DFT results

According to HSE12+SOC, Hg2Ca2SiGe [P-6m2] has a V/N of 23.9 Å^3/atom.